Simulation summary

crystal & symmetry & system & functional & remark & result & measured \\
\hline
TiCrN$_2$ & No. 123 & (110)-oriented surface, 8.4 Å film & PBE & - & density of states within about 0.2 eV of the Fermi level 0.370 states/eV per atom; spin polarisation near the Fermi level 18.91 %; largest spin moment on one atom 2.322 μB & - \\
α-Hg$_3$S$_2$Cl$_2$ & - & Se$_{S}$ defect, 1 in 8 & HSE06 & - & calculated widest gap near the Fermi level 3.142 eV; calculated gap between filled and empty levels 3.142 eV & undoped Hg3S2Cl2 (I213): optical gap 3.2 eV \\
TiMoS$_2$Se$_2$ & No. 156 & - & GFN1-xTB (tight binding) & doubtful: it relaxed to a cell whose proportions differ from the given one's by over 8% & density of states within about 0.4 eV of the Fermi level 0.523 states/eV per atom & - \\
TaNbN$_2$ & No. 187 & - & LDA & - & lattice constant a 2.917 Å; lattice constant c 5.701 Å; density 11.93 g/cm³; mean distance to the nearest neighbour 2.204 Å; shortest distance between two atoms 2.202 Å & - \\
Bi2Sb2Se3Te3 & Pm & sheet, 2 layers & LDA & doubtful & ionization potential 5.32 eV & - \\
SrMn$_2$As$_2$ & No. 164 & (11$\bar{2}$0)-oriented surface, 7.9 Å film & PBE & not the ground state & density of states within about 0.2 eV of the Fermi level 0.702 states/eV per atom; spin polarisation near the Fermi level 5.62 %; largest spin moment on one atom 3.454 μB & - \\
LiSc & No. 129 & (100)-oriented surface, 8.0 Å film & PBEsol & - & mean distance to the nearest neighbour 3.037 Å; distance between the film's outermost nuclei 8.288 Å; shortest distance between two atoms 2.935 Å & - \\
VSi$_3$C$_4$ & No. 156 & - & PBE & - & density of states within about 0.4 eV of the Fermi level 0.254 states/eV per atom; spin polarisation near the Fermi level 9.48 %; largest spin moment on one atom 0.369 μB & - \\